{"formula": "Ge2Mg3O8Zn", "sg": "P-3m1, #164", "xc": "DFT (r2SCAN)", "volume [Å³ per atom]": 11.0}
{"formula": "Mo5Sc", "sg": "C2/m, #12", "xc": "MACE-MPA-0 (machine-learned potential)", "volume [Å³ per atom]": 16.4}
{"formula": "Cs3AgAuCl2Br3", "sg": "I4mm", "xc": "optB88-vdW", "volume [Å³ per atom]": 37.2}
{"formula": "NaAu3SnTe4", "sg": "P-43m", "xc": "MS1", "volume [Å³ per atom]": 31.4}
{"formula": "MoS8W2Zr", "sg": "P3m1, #156", "xc": "r2SCAN+rVV10", "volume [Å³ per atom]": 19.1}
{"formula": "MgHfN2", "sg": "R-3m", "xc": "OFR2", "volume [Å³ per atom]": 11.0}
{"formula": "BaNi2Pt2Sr", "sg": "Imm2, #44", "xc": "hybrid DFT (HSE06)", "volume [Å³ per atom]": 18.9}
{"formula": "SrGaB2O6", "sg": "R-3", "xc": "DFT (r2SCAN)", "volume [Å³ per atom]": 11.3}